Computed values

GaAl5As6 in Pmm2, orthorhombic was studied in r2SCAN, where its volume equals 22.9 Å³/atom.
Within PBE+D3(BJ), a two-dimensional crystal of ordered Al0.5Ga0.5Cl3 in C2, monoclinic (1L) is found to have a mean distance to the nearest neighbour of 2.341 Å, a height between the outermost atoms of 2.706 Å and a lattice constant a of 6.001 Å.
Within PBE0@PBE, the (110) surface of HfZrO4 in I41/a (3.6 Å film) is found to have an electron affinity of 1.34 eV.
The (110) surface of KBiS2 in P4/mmm (14.8 Å film) was studied in PBEsol (remark: doubtful: the reference from which the result counts may be unsound), where its surface energy equals 0.09 J/m2.